DFT results

crystal	system	method	remark	⁷¹Ga C_Q [MHz]	quadrupole asymmetry parameter η
amorphous InGaZnO4	Ga atom (bonded to 5 O; 3.26 Å from the defect) at interstitial H (charge -1; as H on metal; nearest metals Ga at 1.6 Å, Zn at 2.0 Å, Ga at 2.8 Å, In at 3.0 Å and Ga at 3.3 Å)	r2SCAN meta-GGA	such values missed their lab check; a learned potential made the glass; usually not the lowest form at this charge; includes a lasting rearrangement of the glass	24.6	0.19